{"formula": "monoclinic Mo3Ta5", "sg": "C2/m", "xc": "HISS", "calculated E_gap [eV]": 0.0}
{"formula": "monoclinic Nb2S8SnTi", "sg": "Cm", "case": "sheet, 2-layer", "xc": "r2SCAN+D3(BJ)", "calculated E_gap [eV]": 0.0}